AsAuPd<sub>2</sub> (Cmcm) by r²SCAN → mean Bader basin volume (Pd) 15.7 Å³, mean Bader basin volume (Au) 19.2 Å³, mean Bader basin volume (As) 14.4 Å³
Ce3Au3Bi4 (I-43d) by r2SCAN+rVV10 → mean Bader basin volume (Ce) 22.2 Å³, mean Bader basin volume (Au) 25.8 Å³, mean Bader basin volume (Bi) 31.6 Å³